{"formula": "HNMe2 adsorbed on bare zinc-blende ZnS(110)", "case": "undissociated, 0.82 molecules/nm²", "xc": "r2SCAN+rVV10", "surface preparation energy (distortion to the adsorption geometry) [eV]": 0.30, "E(adsorbate in adsorbed geometry) − E(relaxed free adsorbate) [eV]": 0.03, "interaction energy between the distorted adsorbate and distorted surface [eV]": -1.81, "ΔE_c,nl on adsorption (nonlocal dispersion term) [eV]": -0.26}
{"formula": "TMS-silylated amorphous SiO2 with 2.1 O-SiMe3 and 2.1 OH per nm²", "case": "Br atom (bonded to Hf; Br-Hf 2.50 Å; one of 2 alike) of intact adsorbed HfBr4, θ = 0.69 nm⁻²", "xc": "HSE06 ΔSCF on r2SCAN+rVV10 geometries", "remark": "not checked against measurements; one small patch, and a learned potential made the glass; the surface is metastable, as it has a lower form", "Br 3d5/2 binding energy minus that of Br bonded to Hf in gaseous HfBr4 [eV]": -2.44}